First-principles data

Calculations on a Cl atom (bonded to W) of intact adsorbed WCl5 on clean NiSi(010) surface (indexed in Pnma with b as the shortest axis) (adsorption density 0.89 nm⁻²) with r2SCAN ΔSCF on r2SCAN+rVV10 geometries (remark: not checked against measurements; the thin slab distorts; the surface is metastable, as it has a lower form; at best metastable, as a reacted form is lower; a charge-transfer final state, so the main line may lie higher) yield a Cl 2p3/2 binding energy shift relative to Cl bonded to H in gas-phase HCl (work function of the adsorbate-free surface added) of -4.86 eV and an electronic relaxation part of the work-function-corrected chlorine 2p3/2 XPS shift vs. Cl attached to H in HCl vapour (Φ of the adsorbate-free surface added) of -3.83 eV.
With DFT (r2SCAN), we obtain for Be diffusion via vacancies in Ni₂Al₃ (P-3m1, no. 164) (substituting for Ni, as a complex with a vacant Ni site) (remark: not checked against measurements) a solute–vacancy binding enthalpy at 0 K (positive when the pair is bound) of 0.05 eV.
With harmonic transition-state theory on r2SCAN+rVV10//rev-vdW-DF2, we obtain for the reaction Al(Me-amd)I2* → AlI2* + Me-amd* on Al/Cu-terminated η2-CuAl(001) (axes b < c < a) (Me-amd: N,N'-dimethylacetamidinate) (remark: the same calculation in rev-vdW-DF2 missed its lab check on barriers) a log10 k_fwd (s⁻¹) at 200 °C of 7.8, a log10 k_fwd (s⁻¹) at 300 °C of 8.9, a log10 k_fwd (s⁻¹) at 400 °C of 9.6, a log₁₀(k_−1/s⁻¹), reverse step, per site with θ = 1 for each reacting adsorbate, T = 300 °C of 9.2 and a log₁₀ of the surface reaction probability per collision from the gas phase at 300 °C of 0.0.
Calculations on an O atom (bonded to 4 In; to 5 In without the defect; 3.26 Å from the defect) at an O vacancy (charge 0; the missing O was bonded to 3 In and 2 Zn; nearest metals In at 1.5 Å, In at 2.3 Å, In at 2.4 Å, Zn at 2.4 Å and Zn at 2.5 Å) in a-In–Ga–Zn–O with cation ratio In:Ga:Zn = 4:1:1 with LAK on r2SCAN geometries (remark: such values missed their lab check; a learned potential made the glass) yield an oxygen-17 quadrupolar coupling C_Q of -2.16 MHz.